First-principles data

r2SCAN gives the (101) face of AgAlCd2S4 (space group I-42m) an ionization energy of 6.0 eV. r2SCAN gives the (101) face of BiInLiNa (space group P4/nmm) an ionization energy of 3.6 eV.